DFT results

Formula	Space group	Method	Atomic volume [Å³/atom]
hexagonal V$_3$Ag$_4$	P6/mmm	HISS	15.4